Simulation summary

hexagonal chromium phosphide (space group P6₃/mmc) was studied in DFT-PBE, where its calculated band gap equals 0.0 eV.